Computed values

The reaction Si-H* + Zr(NMe2)4 → Si-Zr(NMe2)3* + HNMe2 (ligand exchange on a hydrogen-ended surface) on Si(111), with one H on each top Si atom (1.15 nm² cell) was studied in r2SCAN+rVV10, where its outward dipole moment of the cell at the transition state relative to the unreacted surface equals 0.93 e Å, its transition-state Hirshfeld charge of the reacting silicon atom equals -0.04 e, its transition-state Hirshfeld charge of the reacting hydrogen atom equals 0.00 e, its transition-state Hirshfeld charge of the reacting zirconium atom equals 0.94 e, its transition-state Hirshfeld charge of the reacting nitrogen atom equals -0.18 e and its net change over the step in the simulation cell's out-of-plane dipole (positive outwards, initial surface to final surface, any gas-phase product removed) equals 0.69 e Å.